Relaxed structures from a DFT study of the aqueous cleavage of the Sn-O bond of Sn(OH)-OSnOH (a cluster model of SnO) by HF2⁻; 3 further explicit waters

They can include metastable forms and fragments. Learned potentials proposed many of the starting structures.

The reactants' complex (2 F, 9 H, 6 O and 2 Sn atoms, charge -1, singlet), relaxed in B3LYP-D4 in a continuum of water:
19
pbc="F F F"
O -2.237 -1.657 1.498
Sn -1.067 -0.261 2.489
O 0.644 -0.838 1.254
Sn 0.666 -2.003 -0.579
O 2.505 -1.071 -0.975
F -2.771 -0.264 -0.839
F 0.239 2.017 -0.592
O -0.368 -0.265 -1.628
O 2.46 1.182 0.527
O -1.681 1.26 0.893
H -2.482 -1.328 0.605
H 2.948 -1.422 -1.763
H -0.063 0.632 -1.287
H -1.358 -0.295 -1.399
H 1.319 -0.116 1.213
H 2.685 0.454 -0.101
H 1.658 1.596 0.112
H -0.894 1.632 0.375
H -2.203 0.746 0.198

The products' complex (2 F, 9 H, 6 O and 2 Sn atoms, charge -1, singlet), relaxed in B3LYP-D4 in a continuum of water:
19
pbc="F F F"
O -0.276 -1.536 1.038
Sn -0.037 -0.237 2.692
O -1.493 1.038 1.806
Sn 2.276 -0.418 -2.052
O 1.234 1.107 -0.824
F 0.444 -1 -2.861
F 2.019 -1.792 -0.508
O -1.414 1.375 -0.822
O -1.697 -1.364 -1.237
O 1.501 0.901 1.684
H 0.237 1.209 -0.921
H 1.389 1.014 0.204
H -1.233 -1.453 -0.356
H -1.668 0.458 -1.079
H -1.483 1.345 0.177
H -0.957 -1.327 -1.882
H 0.575 -1.661 0.568
H -1.808 1.718 2.421
H 2.39 0.624 1.955

An intermediate (2 F, 9 H, 6 O and 2 Sn atoms, charge -1, singlet), relaxed in B3LYP-D4 in a continuum of water:
19
pbc="F F F"
O -0.818 1.068 -2.334
Sn 1.215 0.463 -2.244
O 0.217 -1.246 -1.299
Sn -1.945 -1.129 -1.03
O 0.679 0.019 1.853
F -1.642 -2.753 0.34
F -1.795 0.127 0.685
O 0.937 -2.646 1.108
O 1.492 1.4 -0.342
O -0.865 2.668 0.225
H -0.997 1.783 -1.695
H -0.269 0.022 1.602
H -1.329 1.838 0.462
H -0.019 -2.815 0.943
H 0.943 -1.728 1.471
H 2.359 1.831 -0.287
H 1.089 0.511 1.094
H 0.693 -1.765 -0.615
H 0.057 2.351 0.063

An intermediate (2 F, 9 H, 6 O and 2 Sn atoms, charge -1, singlet), relaxed in B3LYP-D4 in a continuum of water:
19
pbc="F F F"
O 1.103 -2.273 -0.474
Sn 1.612 1.532 -1.865
O 0.06 2.617 -0.712
Sn -1.417 2.013 0.75
O 0.334 -0.133 -2.022
F -2.002 0.504 -0.597
F -0.179 -1.729 1.826
O 2.287 0.953 0.089
O -2.558 -1.853 0.703
O 0.181 0.714 1.524
H -0.52 0.037 -1.576
H -0.074 3.527 -1.028
H -1.683 -1.88 1.168
H 2.792 0.125 0.061
H -2.483 -1.038 0.166
H 0.854 -1.501 -1.043
H 0.648 -2.1 0.385
H -0.005 -0.287 1.669
H 1.051 0.773 0.976

The products' complex (2 F, 9 H, 6 O and 2 Sn atoms, charge -1, singlet), relaxed in B3LYP-D4 in a continuum of water:
19
pbc="F F F"
O -1.605 -2.002 -0.185
Sn 0.443 -2.357 0.338
O 1.067 -0.866 -1.055
Sn 0.421 1.814 -1.403
O -0.592 1.341 0.556
F -0.257 3.778 -0.999
F 2.099 2.236 -0.22
O -2.954 0.234 -0.036
O 3.572 -0.049 -0.341
O 0.488 -0.688 1.673
H -1.527 1.035 0.38
H -0.155 0.546 1.043
H 2.727 -0.476 -0.633
H -3.571 0.179 0.709
H -2.502 -0.668 -0.08
H 3.267 0.872 -0.208
H -2.124 -2.819 -0.129
H 1.059 -1.202 -1.965
H 0.145 -0.907 2.553

The reactants' complex (2 F, 9 H, 6 O and 2 Sn atoms, charge -1, singlet), relaxed in B3LYP-D4 in a continuum of water:
19
pbc="F F F"
O 2.502 -1.47 0.957
Sn 2.293 -0.244 -0.772
O 0.206 -0.872 -0.973
Sn -1.503 -0.869 0.334
O -2.49 0.511 -1.545
F -0.712 -0.186 -3.235
F -1.96 2.791 -0.465
O -0.871 1.155 1.035
O 0.166 -1.479 2.052
O 1.66 1.301 0.555
H 2.876 -2.341 0.749
H -2.322 1.453 -1.247
H 0.137 1.245 0.899
H -1.306 1.889 0.451
H -0.107 -0.642 -1.914
H 1.104 -1.544 1.659
H -0.039 -2.36 2.403
H -1.845 0.322 -2.295
H 2.211 1.34 1.353
